TlNa3Cs2O4 (P2_1/c, #14) by r²SCAN -> r2SCAN band gap without spin-orbit coupling 2.04 eV